| crystal | space group | theory | result |
|---|---|---|---|
| CrRuF₆ | R3̄, rhombohedral | r2SCAN+U | elastic constant (C11) 87.5 GPa; elastic constant (C12) 3.7 GPa; elastic constant (C13) 44.2 GPa; elastic constant (C33) 110 GPa; elastic constant (C44) 65.9 GPa; elastic constant (C14) -31.8 GPa |
| K₂Hf₂O₅ | Pnna, orthorhombic | r²SCAN | shear modulus 47.4 GPa; Young's modulus 122 GPa; Poisson ratio 0.29; density 6.33 g/cm³; hydrostatic bulk modulus 90.9 GPa; universal anisotropy index 0.42 |